First-principles data

AlCuGa (space group P4/nmm, No. 129); PET-OMat-S (machine-learned potential); wavenumber of the lowest-lying optical phonon at the Brillouin zone centre (negative if imaginary): 104.0 cm⁻¹
Sr8ZnBi5 (space group I-4), neutral H interstitial, 28-atom cell; optPBE-vdW; electronic DOS in a window of about ±0.4 eV centered on the Fermi energy: 0.332 states/eV per atom
Pd$_{9}$WZn$_{2}$ (space group P4/mmm, No. 123); r²SCAN; lattice parameter along the a axis: 3.875 Å; lattice parameter c: 11.72 Å
rock-salt PbTe (space group Fm-3m), (110) surface, 11.4 Å film; GGA-PBEsol; CBM depth below vacuum: 4.30 eV [measured: PbTe (Fm-3m): electron affinity = 4.7 eV]
Ru3Ni3GeSi2 (space group P-62m); GGA-PBEsol; electronic DOS in a window of about ±0.4 eV centered on the Fermi energy: 0.757 states/eV per atom
Bi$_{2}$OSc$_{4}$ (space group I4/mmm, No. 139); DFT-LDA; electronic DOS in a window of about ±0.2 eV centered on the Fermi energy: 0.821 states/eV per atom
Sn2LaBi3Pb2O12 (space group R3); MACE-MPA-0+D3(BJ) (machine-learned potential); incompressibility: 65 GPa
AuBi$_{4}$Pd (space group P2$_{1}$/c, No. 14); PET-OMat-S (machine-learned potential); incompressibility: 67 GPa
D0c AlPt$_{3}$, Ga substitutional on Al (GaAl), 1 out of 8; rMS-RPBEl (remark: doubtful: it includes the strain energy of another functional's geometry); ΔE$_{sub}$: 1.11 eV
2H-GaP, Te substitutional on Ga (TeGa), 1 out of 18; GGA-PBEsol (remark: doubtful); net spin magnetisation per cell: 0.241 μB; highest spin moment of any atom: 0.033 μB
CuGa$_{2}$PtY (space group P4/nmm, No. 129); r²SCAN+D3(BJ)-ATM+SOC; electronic DOS in a window of about ±0.4 eV centered on the Fermi energy: 0.480 states/eV per atom
GeMn$_{5}$, (100) film, ≈7 Å thick, Mn → Cu substitution at the outermost Mn sites; r²SCAN; electronic DOS in a window of about ±0.2 eV centered on the Fermi energy: 0.718 states/eV per atom; spin polarisation near the Fermi level: -14.40 %; highest spin moment of any atom: 3.961 μB